Calculated properties

Calculations on KPbP (space group P63mc) with DFT-LDA (remark: doubtful: it includes the strain energy of another functional's geometry) yield a formation energy of -0.3 eV per atom.

Calculations on BaSrAl4O8 (space group Imm2) with HSE06 hybrid DFT (remark: doubtful: it includes the strain energy of another functional's geometry) yield a formation energy of -3.2 eV per atom.

With GGA-PBEsol, we obtain for CrW2MoTa2N6 (space group C2/m, no. 12) a formation energy of -0.7 eV per atom.

Calculations on AuAsTe (space group P21/c, no. 14) with TM yield a formation energy of 0.1 eV per atom.